Calculated properties

Task: estimate the MACE-MPA-0 (machine-learned potential) result for Sb_{Mg} in cubic perovskite RbMgCl3 (sublattice concentration 1/7).
Answer: energy of substitution 4.3 eV

Q: What does DFT-PBEsol give for Sc_{Ga} (2-fold site) in Fe1 Ga3 [P42/mnm, #136] (sublattice concentration 1/24)?
A: The energy of substitution is 0.0 eV.

Q: What does DFT-HSE06 give for In substituting for Al in AgCuAl2S4 [I-42m] (1 in 8) (remark: doubtful: it includes the strain energy of another functional's geometry)?
A: The energy of substitution is 1.3 eV.

Task: estimate the DFT-r2SCAN result for Al_{Ge} in Ge1 Hf3 Ru4 [Pmmm, #47] (sublattice concentration 1/4).
Answer: energy of substitution -1.2 eV